Simulation summary

With DD-PBE0, we obtain for one extra H2O molecule (intact or dissociated into two OH groups) in a-InGaZnO$_{4}$ (cooling rate 3 K/ps) (at a site beside a void where it rests at charge 0 as two hydroxyls, with O bonded to Zn at 2.17 Å, In at 2.21 Å, Ga at 2.31 Å, and O bonded to Ga at 1.99 Å, In at 2.15 Å, Fermi level at the conduction band minimum, against water vapour) (remark: a learned potential made the glass; not checked against measurements, and a related check on crystals missed; without dispersion; one site in one model) a formation energy in charge state 0 of -0.85 eV.